Computed values

HSE06+D3 predicts that orthorhombic Sr3Bi2Se6 in Cmcm, no. 63 has a calculated VBM–CBM gap of 2.16 eV.

r²SCAN gives Hf6Rh7Al16 in Fm-3m a calculated VBM–CBM gap of 0.00 eV.

r²SCAN predicts that Li3GaGeO5 in Pna21 has a crystallographic density Dx of 3.81 g/cm³, an energy relative to the most stable decomposition products of -5 meV atom⁻¹ and a cohesion energy of 4.74 eV per atom.

HSE06 gives LiV(PO4)F in P-1 an average volume per atom of 11.0 A^3/atom.

the study of adsorption in the RPA (on RPBE's orbitals and structures) predicts that the (111) surface of L12 Pt3Ga in Pm-3m has an energy of on-top CO relative to the most favourable alternative site in the random-phase approximation of -0.04 eV and a random-phase approximation (RPA) energy of atop-bound H minus that at its lowest-energy alternative site of 0.21 eV.

r²SCAN gives monoclinic MoCrC in P21/c, no. 14 a magnetization M of 0.00 Bohr magnetons per atom.

r²SCAN gives a V_S[0] center in monoclinic Tl6Te3S in C2/m, no. 12 a change in total cell magnetization due to one vacancy of 0.00 Bohr magnetons.

r2SCAN+rVV10 gives orthorhombic YRu2CP in Cmcm, no. 63 an incompressibility of 209 GPa.

r²SCAN gives the (10-13) face of hexagonal SrLaIn in P63/mmc, no. 194 (remark: perhaps lowered by a distortion) a surface energy γ of 0.73 J/m2.

r²SCAN predicts that Mn3Co4Si in R-3m has an average volume per atom of 11.2 A^3/atom.

G0W0@r2SCAN (with r2SCAN's spin-orbit coupling added) gives Hg3In2Se3S3 in R3 a calculated lowest direct G₀W₀ quasiparticle gap including SOC of 1.16 eV and a calculated minimum direct gap minus fundamental gap from G0W0 with spin-orbit coupling of 0.00 eV.

r²SCAN gives the (1 0 0) face of pyrite iron(II) disulfide (without spin polarization) an E_vac − E_VBM of 5.21 eV.